Relaxed structures from a DFT study of Ni(CO)4 adsorbed on Si-terminated NiSi2(111) precovered with 2.6 N(CH3)2 per nm²

They can include metastable forms and reference structures, such as a clean host or a free molecule. Learned potentials proposed many of the starting structures, and made any amorphous part.

A slab (C10H18N3Ni37O4Si72), relaxed in rev-vdW-DF2 with the first 54 atoms held:
144
Lattice="11.5344 0 0 -5.7672 9.9891 0 0 0 30" pbc="T T F"
Si 0 2.22 6
Si 3.845 2.22 6
Si 7.69 2.22 6
Si -1.922 5.55 6
Si 1.922 5.55 6
Si 5.767 5.55 6
Si -3.845 8.879 6
Si 0 8.879 6
Si 3.845 8.879 6
Ni 1.922 1.11 6.785
Ni 5.767 1.11 6.785
Ni 9.612 1.11 6.785
Ni 0 4.44 6.785
Ni 3.845 4.44 6.785
Ni 7.69 4.44 6.785
Ni -1.922 7.769 6.785
Ni 1.922 7.769 6.785
Ni 5.767 7.769 6.785
Si 0 0 7.57
Si 3.845 0 7.57
Si 7.69 0 7.57
Si -1.922 3.33 7.57
Si 1.922 3.33 7.57
Si 5.767 3.33 7.57
Si -3.845 6.659 7.57
Si 0 6.659 7.57
Si 3.845 6.659 7.57
Si 1.922 1.11 9.139
Si 5.767 1.11 9.139
Si 9.612 1.11 9.139
Si 0 4.44 9.139
Si 3.845 4.44 9.139
Si 7.69 4.44 9.139
Si -1.922 7.769 9.139
Si 1.922 7.769 9.139
Si 5.767 7.769 9.139
Ni 0 0 9.924
Ni 3.845 0 9.924
Ni 7.69 0 9.924
Ni -1.922 3.33 9.924
Ni 1.922 3.33 9.924
Ni 5.767 3.33 9.924
Ni -3.845 6.659 9.924
Ni 0 6.659 9.924
Ni 3.845 6.659 9.924
Si 0 2.22 10.709
Si 3.845 2.22 10.709
Si 7.69 2.22 10.709
Si -1.922 5.55 10.709
Si 1.922 5.55 10.709
Si 5.767 5.55 10.709
Si -3.845 8.879 10.709
Si 0 8.879 10.709
Si 3.845 8.879 10.709
Si -1.879 3.309 12.271
Si 1.956 3.315 12.28
Si 5.802 3.32 12.281
Si -3.822 6.648 12.279
Si 3.88 6.642 12.29
Si 0.021 6.654 12.284
Si -5.736 9.969 12.274
Si -1.902 9.984 12.279
Si 1.958 9.973 12.281
Ni 0.048 2.194 13.047
Ni 7.733 2.208 13.042
Ni -1.907 5.525 13.048
Ni 1.948 5.539 13.036
Ni -3.819 8.864 13.036
Ni 3.879 2.214 13.057
Ni 5.809 5.535 13.088
Ni 0.024 8.884 13.054
Ni 3.883 8.859 13.058
Si 9.666 1.089 13.844
Si 0.034 4.415 13.822
Si 3.863 4.433 13.845
Si -1.903 7.759 13.833
Si 1.955 7.759 13.831
Si 1.964 1.075 13.876
Si 5.8 1.109 13.857
Si 7.721 4.417 13.872
Si 5.804 7.769 13.895
Si 7.802 2.164 15.41
Si -1.877 5.52 15.417
Si 1.963 5.531 15.44
Si 0.095 2.164 15.456
Si 3.865 2.188 15.473
Si 5.816 5.54 15.503
Si -3.82 8.85 15.468
Si 0.021 8.883 15.454
Si 3.895 8.857 15.497
Ni 5.832 1.123 16.137
Ni 9.695 1.085 16.131
Ni 0.046 4.394 16.094
Ni 3.861 4.431 16.12
Ni -1.891 7.73 16.105
Ni 1.94 7.763 16.093
Ni 1.998 1.043 16.173
Ni 7.745 4.409 16.198
Ni 5.811 7.743 16.195
Si 5.822 3.308 16.839
Si 0.039 6.627 16.817
Si -1.861 3.304 16.876
Si 1.952 3.28 16.928
Si -3.782 6.657 16.944
Si 1.968 9.97 16.911
Si 3.861 6.681 16.997
Si -1.867 9.903 17.017
Si 0.015 0.017 17.102
C 5.217 3.871 18.481
H 1.871 5.496 18.607
N 3.646 6.639 18.716
N -1.622 9.87 18.745
N -0.075 0.141 18.836
Ni 8.654 4.311 18.826
H 9.565 1.036 18.918
H -0.901 7.896 18.933
H 3.395 1.835 19.016
H -3.948 9.236 19.141
H 5.461 7.575 19.168
C 2.454 6.086 19.328
C -1.205 4.434 19.427
C -0.825 8.872 19.435
C 4.042 1.104 19.524
H 0.249 9.156 19.477
C 10.4 0.789 19.581
C 7.842 2.905 19.591
O 4.914 4.103 19.579
C 7.951 5.823 19.553
H 5.037 1.546 19.692
H 1.797 6.882 19.731
C 4.569 7.198 19.68
C -4.743 9.745 19.701
O -0.193 4.465 19.978
H -0.768 1.716 20.064
H 1.459 0.65 20.183
O 7.432 2.044 20.237
H 2.73 5.413 20.16
H 4.1 8.03 20.236
O -3.825 6.638 20.338
H 10.023 0.129 20.385
H 4.872 6.432 20.416
H 3.606 0.888 20.515
H -1.189 8.761 20.473
H -5.096 9.074 20.505

A slab (C10H18N3Ni37O4Si72), relaxed in rev-vdW-DF2 with the first 54 atoms held:
144
Lattice="11.5344 0 0 -5.7672 9.9891 0 0 0 30" pbc="T T F"
Si 0 2.22 6
Si 3.845 2.22 6
Si 7.69 2.22 6
Si -1.922 5.55 6
Si 1.922 5.55 6
Si 5.767 5.55 6
Si -3.845 8.879 6
Si 0 8.879 6
Si 3.845 8.879 6
Ni 1.922 1.11 6.785
Ni 5.767 1.11 6.785
Ni 9.612 1.11 6.785
Ni 0 4.44 6.785
Ni 3.845 4.44 6.785
Ni 7.69 4.44 6.785
Ni -1.922 7.769 6.785
Ni 1.922 7.769 6.785
Ni 5.767 7.769 6.785
Si 0 0 7.57
Si 3.845 0 7.57
Si 7.69 0 7.57
Si -1.922 3.33 7.57
Si 1.922 3.33 7.57
Si 5.767 3.33 7.57
Si -3.845 6.659 7.57
Si 0 6.659 7.57
Si 3.845 6.659 7.57
Si 1.922 1.11 9.139
Si 5.767 1.11 9.139
Si 9.612 1.11 9.139
Si 0 4.44 9.139
Si 3.845 4.44 9.139
Si 7.69 4.44 9.139
Si -1.922 7.769 9.139
Si 1.922 7.769 9.139
Si 5.767 7.769 9.139
Ni 0 0 9.924
Ni 3.845 0 9.924
Ni 7.69 0 9.924
Ni -1.922 3.33 9.924
Ni 1.922 3.33 9.924
Ni 5.767 3.33 9.924
Ni -3.845 6.659 9.924
Ni 0 6.659 9.924
Ni 3.845 6.659 9.924
Si 0 2.22 10.709
Si 3.845 2.22 10.709
Si 7.69 2.22 10.709
Si -1.922 5.55 10.709
Si 1.922 5.55 10.709
Si 5.767 5.55 10.709
Si -3.845 8.879 10.709
Si 0 8.879 10.709
Si 3.845 8.879 10.709
Si -1.891 3.312 12.282
Si 1.951 3.307 12.278
Si 5.794 3.311 12.283
Si -3.808 6.641 12.278
Si 0.034 6.645 12.282
Si 3.876 6.643 12.276
Si -5.734 9.968 12.283
Si -1.891 9.97 12.274
Si 1.951 9.975 12.277
Ni 1.96 5.527 13.047
Ni 5.802 5.535 13.047
Ni 3.874 8.86 13.047
Ni 0.034 2.196 13.054
Ni 3.871 2.193 13.051
Ni 7.718 2.203 13.055
Ni -1.885 5.533 13.054
Ni -3.802 8.856 13.052
Ni 0.032 8.869 13.052
Si 1.952 1.082 13.873
Si 5.798 1.098 13.874
Si 9.644 1.089 13.853
Si 0.038 4.418 13.853
Si 3.884 4.415 13.854
Si 7.724 4.423 13.853
Si -1.879 7.749 13.874
Si 1.952 7.747 13.855
Si 5.802 7.756 13.854
Si 0.045 2.163 15.469
Si 3.877 2.177 15.461
Si 7.725 2.209 15.47
Si -1.842 5.524 15.47
Si 1.974 5.51 15.452
Si 5.829 5.521 15.453
Si -3.77 8.836 15.461
Si 0.054 8.872 15.46
Si 3.892 8.854 15.453
Ni 9.637 1.081 16.12
Ni 0.067 4.384 16.119
Ni 3.911 4.401 16.136
Ni 7.758 4.431 16.119
Ni 1.964 7.731 16.136
Ni 5.821 7.753 16.136
Ni 1.964 1.056 16.165
Ni 5.807 1.1 16.166
Ni -1.844 7.739 16.167
Si -1.87 3.3 16.909
Si 1.985 3.299 16.904
Si -3.798 6.64 16.903
Si 3.896 6.63 16.853
Si 1.967 9.949 16.903
Si -1.871 9.96 16.948
Si 5.804 3.307 17.018
Si 0.069 6.639 17.02
Si -5.715 9.942 17.019
N 11.378 0.057 18.752
N 5.998 3.437 18.75
N 0.083 6.405 18.753
H 7.161 1.688 18.936
H 0.779 1.938 18.937
H -2.013 6.245 18.931
H 4.809 5.161 18.995
H 2.168 6.596 19.004
H 4.72 8.151 18.998
C 6.996 2.647 19.45
C -1.097 5.92 19.447
C 0.031 1.316 19.451
H -0.913 1.899 19.511
H 7.971 3.174 19.511
C 5.672 4.663 19.462
H -1.114 4.811 19.506
H 1.514 4.993 19.465
H 6.523 5.376 19.468
C 1.31 6.084 19.465
C 4.717 9.148 19.465
H 3.673 9.524 19.474
O -3.873 7.945 20.24
O 3.174 2.704 20.258
O 0.884 9.219 20.263
H 0.38 1.126 20.482
C 3.471 1.631 20.529
H 6.657 2.438 20.481
H 5.412 4.43 20.509
H -1.117 6.316 20.479
H 1.23 6.417 20.514
C -3.093 8.739 20.516
H 5.052 9.041 20.512
C -0.198 9.492 20.531
Ni -1.865 9.947 21.08
C -1.872 9.939 22.887
O -1.877 9.933 24.035

A slab (C10H18N3Ni37O4Si72), relaxed in rev-vdW-DF2 with the first 54 atoms held:
144
Lattice="11.5344 0 0 -5.7672 9.9891 0 0 0 30" pbc="T T F"
Si 0 2.22 6
Si 3.845 2.22 6
Si 7.69 2.22 6
Si -1.922 5.55 6
Si 1.922 5.55 6
Si 5.767 5.55 6
Si -3.845 8.879 6
Si 0 8.879 6
Si 3.845 8.879 6
Ni 1.922 1.11 6.785
Ni 5.767 1.11 6.785
Ni 9.612 1.11 6.785
Ni 0 4.44 6.785
Ni 3.845 4.44 6.785
Ni 7.69 4.44 6.785
Ni -1.922 7.769 6.785
Ni 1.922 7.769 6.785
Ni 5.767 7.769 6.785
Si 0 0 7.57
Si 3.845 0 7.57
Si 7.69 0 7.57
Si -1.922 3.33 7.57
Si 1.922 3.33 7.57
Si 5.767 3.33 7.57
Si -3.845 6.659 7.57
Si 0 6.659 7.57
Si 3.845 6.659 7.57
Si 1.922 1.11 9.139
Si 5.767 1.11 9.139
Si 9.612 1.11 9.139
Si 0 4.44 9.139
Si 3.845 4.44 9.139
Si 7.69 4.44 9.139
Si -1.922 7.769 9.139
Si 1.922 7.769 9.139
Si 5.767 7.769 9.139
Ni 0 0 9.924
Ni 3.845 0 9.924
Ni 7.69 0 9.924
Ni -1.922 3.33 9.924
Ni 1.922 3.33 9.924
Ni 5.767 3.33 9.924
Ni -3.845 6.659 9.924
Ni 0 6.659 9.924
Ni 3.845 6.659 9.924
Si 0 2.22 10.709
Si 3.845 2.22 10.709
Si 7.69 2.22 10.709
Si -1.922 5.55 10.709
Si 1.922 5.55 10.709
Si 5.767 5.55 10.709
Si -3.845 8.879 10.709
Si 0 8.879 10.709
Si 3.845 8.879 10.709
Si -1.892 3.321 12.28
Si 1.954 3.316 12.274
Si 5.795 3.309 12.289
Si -3.815 6.646 12.288
Si 3.882 6.641 12.293
Si 0.039 6.654 12.284
Si -5.742 9.971 12.277
Si -1.898 9.964 12.283
Si 1.948 9.967 12.291
Ni 0.032 2.207 13.027
Ni 3.874 2.193 13.035
Ni 7.719 2.203 13.037
Ni -1.88 5.547 13.043
Ni 1.96 5.53 13.048
Ni -3.824 8.857 13.049
Ni 5.806 5.526 13.068
Ni 0.025 8.868 13.066
Ni 3.877 8.857 13.051
Si 1.948 1.088 13.835
Si 9.645 1.09 13.83
Si 0.037 4.424 13.845
Si 3.875 4.414 13.841
Si 7.74 4.426 13.816
Si 5.797 1.099 13.874
Si 5.794 7.749 13.882
Si -1.9 7.764 13.883
Si 1.954 7.753 13.857
Si 0.054 2.198 15.41
Si 7.757 2.193 15.447
Si -1.835 5.545 15.437
Si 3.877 2.174 15.452
Si 1.977 5.528 15.468
Si 5.829 5.52 15.507
Si 3.876 8.849 15.494
Si -3.814 8.855 15.468
Si 0.042 8.874 15.518
Ni 1.95 1.079 16.104
Ni 9.672 1.089 16.104
Ni 0.057 4.403 16.128
Ni 3.893 4.406 16.104
Ni 7.791 4.426 16.08
Ni 1.952 7.742 16.114
Ni 5.829 1.112 16.153
Ni 5.79 7.725 16.182
Ni -1.896 7.761 16.171
Si -1.876 3.288 16.901
Si 1.97 3.289 16.895
Si 5.837 3.334 16.894
Si 0.042 6.652 16.911
Si -5.729 9.972 16.887
Si 3.909 0.009 17.023
Si 7.767 0.02 17.013
Si -3.798 6.635 16.965
Si 3.875 6.638 17.046
N 3.705 0.152 18.746
C 6.115 3.938 18.714
Ni 8.315 4.221 18.674
H 1.747 5.61 18.65
N 3.657 6.52 18.771
H -3.678 8.794 18.765
N 2.106 9.965 18.752
C 7.685 6.114 18.885
H 0.217 9.038 18.973
H 9.597 1.147 19.119
H 5.281 1.491 19.092
H 4.109 9.392 19.243
C -1.613 4.837 19.269
C 2.612 5.674 19.328
H 5.33 7.664 19.338
C 9.144 0.199 19.439
C -3.216 9.556 19.403
C 4.308 1.222 19.52
H 3.666 2.126 19.547
H 2.976 4.648 19.53
C 1.172 9.137 19.508
H 1.781 0.335 19.626
O 5.483 4.056 19.708
H 1.571 8.122 19.683
C 4.559 7.03 19.791
O -0.692 5.036 19.935
O 7.5 6.657 19.923
C 8.065 3.043 20.007
H 2.253 6.101 20.279
H 5.053 6.21 20.334
H -2.919 9.075 20.35
H 8.966 0.244 20.525
H 3.996 7.627 20.53
H 0.967 9.606 20.486
H 4.466 0.89 20.561
O 7.884 2.512 21.011

A slab (C10H18N3Ni37O4Si72), relaxed in rev-vdW-DF2 with the first 54 atoms held:
144
Lattice="11.5344 0 0 -5.7672 9.9891 0 0 0 30" pbc="T T F"
Si 0 2.22 6
Si 3.845 2.22 6
Si 7.69 2.22 6
Si -1.922 5.55 6
Si 1.922 5.55 6
Si 5.767 5.55 6
Si -3.845 8.879 6
Si 0 8.879 6
Si 3.845 8.879 6
Ni 1.922 1.11 6.785
Ni 5.767 1.11 6.785
Ni 9.612 1.11 6.785
Ni 0 4.44 6.785
Ni 3.845 4.44 6.785
Ni 7.69 4.44 6.785
Ni -1.922 7.769 6.785
Ni 1.922 7.769 6.785
Ni 5.767 7.769 6.785
Si 0 0 7.57
Si 3.845 0 7.57
Si 7.69 0 7.57
Si -1.922 3.33 7.57
Si 1.922 3.33 7.57
Si 5.767 3.33 7.57
Si -3.845 6.659 7.57
Si 0 6.659 7.57
Si 3.845 6.659 7.57
Si 1.922 1.11 9.139
Si 5.767 1.11 9.139
Si 9.612 1.11 9.139
Si 0 4.44 9.139
Si 3.845 4.44 9.139
Si 7.69 4.44 9.139
Si -1.922 7.769 9.139
Si 1.922 7.769 9.139
Si 5.767 7.769 9.139
Ni 0 0 9.924
Ni 3.845 0 9.924
Ni 7.69 0 9.924
Ni -1.922 3.33 9.924
Ni 1.922 3.33 9.924
Ni 5.767 3.33 9.924
Ni -3.845 6.659 9.924
Ni 0 6.659 9.924
Ni 3.845 6.659 9.924
Si 0 2.22 10.709
Si 3.845 2.22 10.709
Si 7.69 2.22 10.709
Si -1.922 5.55 10.709
Si 1.922 5.55 10.709
Si 5.767 5.55 10.709
Si -3.845 8.879 10.709
Si 0 8.879 10.709
Si 3.845 8.879 10.709
Si -1.89 3.307 12.28
Si 1.953 3.311 12.28
Si 5.797 3.318 12.284
Si 3.879 6.638 12.294
Si -3.816 6.65 12.292
Si 0.029 6.652 12.281
Si -5.742 9.964 12.289
Si -1.9 9.974 12.281
Si 1.944 9.959 12.281
Ni 0.036 2.196 13.042
Ni 3.882 2.204 13.036
Ni 7.714 2.19 13.03
Ni -1.89 5.535 13.034
Ni 1.955 5.531 13.04
Ni 3.873 8.85 13.047
Ni -3.818 8.862 13.049
Ni 5.809 5.539 13.072
Ni 0.013 8.87 13.066
Si 1.962 1.091 13.845
Si 9.648 1.083 13.832
Si 0.035 4.418 13.834
Si 3.878 4.424 13.847
Si 7.729 4.412 13.813
Si 1.946 7.75 13.845
Si 5.791 1.1 13.878
Si -1.906 7.75 13.871
Si 5.795 7.765 13.89
Si 7.753 2.172 15.412
Si -1.861 5.515 15.424
Si 1.969 5.531 15.447
Si 0.075 2.164 15.451
Si 3.901 2.214 15.457
Si 5.833 5.534 15.523
Si 3.868 8.83 15.498
Si -3.818 8.86 15.509
Si 0 8.877 15.483
Ni 2.013 1.09 16.107
Ni 9.674 1.073 16.101
Ni 0.054 4.393 16.114
Ni 3.897 4.447 16.124
Ni 7.758 4.391 16.076
Ni 1.918 7.754 16.106
Ni 5.82 1.123 16.163
Ni -1.907 7.711 16.157
Ni 5.79 7.754 16.179
Si -1.881 3.291 16.852
Si 1.978 3.296 16.882
Si 5.815 3.341 16.948
Si 0.04 6.612 16.881
Si 1.961 9.976 16.893
Si 0.039 -0.001 17.017
Si 3.861 6.626 17.036
Si 7.711 6.609 16.981
Si -1.89 9.918 17.037
N 0.135 0.249 18.738
H -0.44 2.272 18.695
Ni 8.274 4.028 18.651
C 6.139 3.877 18.812
N 3.577 6.699 18.755
N -1.801 9.922 18.775
H 3.639 2.022 18.873
C 7.628 5.99 18.859
H 3.906 8.795 18.871
H 3.089 4.663 19.034
H -1.388 7.871 19.042
H 6.241 8.223 19.187
C 0.121 1.57 19.33
C 8.159 2.386 19.4
C 3.412 7.984 19.422
C 4 1.193 19.502
H 1.14 1.987 19.462
C -1.789 4.653 19.475
C 2.889 5.644 19.485
H 1.792 5.811 19.497
H 2.338 8.243 19.523
C -1.284 8.823 19.579
C -5.101 9.21 19.617
H 5.026 1.429 19.837
O 5.534 3.992 19.821
H -0.213 8.973 19.824
H -4.013 9.319 19.766
O 7.425 6.472 19.923
O 8.213 1.435 20.049
O -0.871 4.963 20.099
H -0.369 1.533 20.319
H 3.358 1.139 20.4
H 3.847 7.938 20.435
H 3.247 5.623 20.528
H -1.844 8.752 20.529
H 5.936 9.259 20.601

A slab (C10H18N3Ni37O4Si72), relaxed in rev-vdW-DF2 with the first 54 atoms held:
144
Lattice="11.5344 0 0 -5.7672 9.9891 0 0 0 30" pbc="T T F"
Si 0 2.22 6
Si 3.845 2.22 6
Si 7.69 2.22 6
Si -1.922 5.55 6
Si 1.922 5.55 6
Si 5.767 5.55 6
Si -3.845 8.879 6
Si 0 8.879 6
Si 3.845 8.879 6
Ni 1.922 1.11 6.785
Ni 5.767 1.11 6.785
Ni 9.612 1.11 6.785
Ni 0 4.44 6.785
Ni 3.845 4.44 6.785
Ni 7.69 4.44 6.785
Ni -1.922 7.769 6.785
Ni 1.922 7.769 6.785
Ni 5.767 7.769 6.785
Si 0 0 7.57
Si 3.845 0 7.57
Si 7.69 0 7.57
Si -1.922 3.33 7.57
Si 1.922 3.33 7.57
Si 5.767 3.33 7.57
Si -3.845 6.659 7.57
Si 0 6.659 7.57
Si 3.845 6.659 7.57
Si 1.922 1.11 9.139
Si 5.767 1.11 9.139
Si 9.612 1.11 9.139
Si 0 4.44 9.139
Si 3.845 4.44 9.139
Si 7.69 4.44 9.139
Si -1.922 7.769 9.139
Si 1.922 7.769 9.139
Si 5.767 7.769 9.139
Ni 0 0 9.924
Ni 3.845 0 9.924
Ni 7.69 0 9.924
Ni -1.922 3.33 9.924
Ni 1.922 3.33 9.924
Ni 5.767 3.33 9.924
Ni -3.845 6.659 9.924
Ni 0 6.659 9.924
Ni 3.845 6.659 9.924
Si 0 2.22 10.709
Si 3.845 2.22 10.709
Si 7.69 2.22 10.709
Si -1.922 5.55 10.709
Si 1.922 5.55 10.709
Si 5.767 5.55 10.709
Si -3.845 8.879 10.709
Si 0 8.879 10.709
Si 3.845 8.879 10.709
Si -1.895 3.306 12.28
Si 1.956 3.321 12.286
Si 5.801 3.318 12.285
Si -3.809 6.644 12.28
Si 0.031 6.637 12.288
Si 3.885 6.637 12.295
Si -5.733 9.975 12.274
Si -1.891 9.985 12.278
Si 1.949 9.967 12.278
Ni 0.04 2.2 13.047
Ni 3.877 2.22 13.044
Ni 7.717 2.192 13.046
Ni -3.807 8.871 13.043
Ni 0.023 8.862 13.044
Ni 3.881 8.866 13.043
Ni -1.897 5.519 13.054
Ni 1.961 5.531 13.063
Ni 5.818 5.527 13.069
Si 5.786 1.089 13.848
Si 9.654 1.095 13.84
Si 0.04 4.416 13.845
Si -1.895 7.748 13.838
Si 1.958 7.758 13.839
Si 5.809 7.756 13.84
Si 1.968 1.093 13.857
Si 3.884 4.43 13.879
Si 7.726 4.403 13.889
Si 7.724 2.162 15.432
Si -1.881 5.509 15.446
Si -3.771 8.87 15.449
Si 0.03 8.851 15.448
Si 3.912 8.858 15.441
Si 0.084 2.191 15.458
Si 3.876 2.225 15.484
Si 1.978 5.536 15.517
Si 5.84 5.531 15.491
Ni 1.988 1.087 16.142
Ni 5.789 1.086 16.137
Ni 9.673 1.095 16.138
Ni 0.06 4.425 16.109
Ni -1.879 7.716 16.106
Ni 1.967 7.773 16.113
Ni 5.85 7.751 16.108
Ni 7.742 4.352 16.203
Ni 3.91 4.462 16.155
Si -1.835 3.29 16.898
Si 5.792 3.287 16.931
Si -3.778 6.614 16.892
Si 0.051 6.636 16.918
Si -5.703 9.966 16.899
Si 1.966 9.983 16.858
Si 1.977 3.283 17.048
Si 3.866 6.725 17.002
Si -1.862 9.955 17.015
N 3.98 6.956 18.721
N -1.865 9.674 18.734
N 1.896 3.331 18.777
C -1.703 3.451 18.805
H 1.778 5.436 18.837
H 5.806 5.918 18.79
H -3.884 9.046 18.792
C 5.786 3.266 18.881
Ni 7.782 3.57 18.875
H 5.904 0.235 19.019
H 1.682 1.264 19.046
H 2.195 8.041 19.004
C 5.161 6.524 19.441
C -2.957 8.97 19.381
C 1.944 4.584 19.511
C 3.107 7.769 19.549
H -2.722 7.896 19.508
C 7.949 1.921 19.56
C 1.852 2.164 19.645
C -0.667 9.704 19.553
O -0.964 3.498 19.724
O 5.029 3.127 19.779
H 5.755 7.392 19.79
H -0.317 8.679 19.792
H 3.617 8.699 19.865
H 2.921 4.718 20.006
C 7.859 4.948 20.01
H 2.8 2.048 20.199
O 8.092 1.039 20.289
H 1.153 4.598 20.279
H 4.889 5.917 20.323
H 1.027 2.267 20.369
H -3.147 9.398 20.382
H 4.906 0.241 20.505
H 2.82 7.215 20.463
O 7.974 5.738 20.838

A slab (C10H18N3Ni37O4Si72), relaxed in rev-vdW-DF2 with the first 54 atoms held:
144
Lattice="11.5344 0 0 -5.7672 9.9891 0 0 0 30" pbc="T T F"
Si 0 2.22 6
Si 3.845 2.22 6
Si 7.69 2.22 6
Si -1.922 5.55 6
Si 1.922 5.55 6
Si 5.767 5.55 6
Si -3.845 8.879 6
Si 0 8.879 6
Si 3.845 8.879 6
Ni 1.922 1.11 6.785
Ni 5.767 1.11 6.785
Ni 9.612 1.11 6.785
Ni 0 4.44 6.785
Ni 3.845 4.44 6.785
Ni 7.69 4.44 6.785
Ni -1.922 7.769 6.785
Ni 1.922 7.769 6.785
Ni 5.767 7.769 6.785
Si 0 0 7.57
Si 3.845 0 7.57
Si 7.69 0 7.57
Si -1.922 3.33 7.57
Si 1.922 3.33 7.57
Si 5.767 3.33 7.57
Si -3.845 6.659 7.57
Si 0 6.659 7.57
Si 3.845 6.659 7.57
Si 1.922 1.11 9.139
Si 5.767 1.11 9.139
Si 9.612 1.11 9.139
Si 0 4.44 9.139
Si 3.845 4.44 9.139
Si 7.69 4.44 9.139
Si -1.922 7.769 9.139
Si 1.922 7.769 9.139
Si 5.767 7.769 9.139
Ni 0 0 9.924
Ni 3.845 0 9.924
Ni 7.69 0 9.924
Ni -1.922 3.33 9.924
Ni 1.922 3.33 9.924
Ni 5.767 3.33 9.924
Ni -3.845 6.659 9.924
Ni 0 6.659 9.924
Ni 3.845 6.659 9.924
Si 0 2.22 10.709
Si 3.845 2.22 10.709
Si 7.69 2.22 10.709
Si -1.922 5.55 10.709
Si 1.922 5.55 10.709
Si 5.767 5.55 10.709
Si -3.845 8.879 10.709
Si 0 8.879 10.709
Si 3.845 8.879 10.709
Si -1.892 3.312 12.286
Si 1.948 3.312 12.277
Si 5.796 3.312 12.277
Si -3.814 6.638 12.278
Si 0.029 6.638 12.283
Si 3.873 6.637 12.28
Si -5.738 9.972 12.274
Si -1.891 9.971 12.275
Si 1.953 9.968 12.279
Ni 7.719 2.198 13.047
Ni -3.812 8.86 13.049
Ni 0.034 2.197 13.055
Ni 3.873 2.203 13.051
Ni -1.892 5.532 13.055
Ni 1.951 5.527 13.055
Ni 5.8 5.53 13.055
Ni 0.033 8.858 13.056
Ni 3.879 8.858 13.053
Si 5.799 1.089 13.848
Si 5.799 7.746 13.85
Si 1.951 1.091 13.856
Si 9.646 1.092 13.856
Si 0.029 4.418 13.859
Si 3.878 4.427 13.857
Si 7.725 4.414 13.855
Si -1.885 7.747 13.851
Si 1.959 7.744 13.853
Si 3.887 2.198 15.43
Si -3.791 8.849 15.429
Si 0.05 2.194 15.466
Si 7.743 2.182 15.452
Si -1.873 5.511 15.487
Si 1.971 5.519 15.487
Si 5.818 5.525 15.462
Si 0.064 8.839 15.467
Si 3.903 8.853 15.462
Ni 5.81 1.081 16.141
Ni 9.669 1.091 16.136
Ni 0.052 4.403 16.13
Ni 3.901 4.409 16.149
Ni 7.739 4.404 16.144
Ni -1.867 7.74 16.137
Ni 1.989 7.744 16.119
Ni 5.83 7.743 16.127
Ni 1.976 1.078 16.157
Si -1.878 9.959 16.85
Si 1.965 3.313 16.911
Si 5.821 3.295 16.866
Si -3.792 6.635 16.9
Si -5.729 9.952 16.888
Si 1.98 9.951 16.904
Si -1.904 3.315 17.029
Si 0.037 6.596 17.002
Si 3.882 6.612 17.01
N 0.069 6.694 18.741
H -0.075 2.158 18.82
N -1.862 3.288 18.767
N 4.003 6.692 18.753
H -0.647 8.676 18.815
H 3.343 8.695 18.862
H 7.986 4.511 19.065
H 0.71 4.715 19.052
H 4.62 4.699 19.061
C -0.057 7.969 19.419
C 3.95 7.976 19.433
C -0.911 2.447 19.475
C 4.691 5.683 19.546
C 0.666 5.673 19.586
H 0.93 8.434 19.619
H 4.961 8.412 19.569
C 8.725 3.949 19.65
H 5.763 5.932 19.684
H 10.146 1.519 19.849
H 1.695 5.948 19.884
O -3.791 8.811 19.996
O 6.281 1.34 20.143
H -0.491 2.991 20.338
H 8.188 3.212 20.275
H -2.286 4.654 20.323
H -0.574 7.831 20.387
H 3.491 7.855 20.432
C -3.159 9.657 20.442
C 5.217 1.184 20.541
H 0.062 5.541 20.503
H 4.227 5.615 20.546
Ni 3.577 0.956 21.28
C 2.689 2.531 21.27
O 2.136 3.535 21.32
C 3.808 0.425 22.991
O 3.957 0.084 24.076
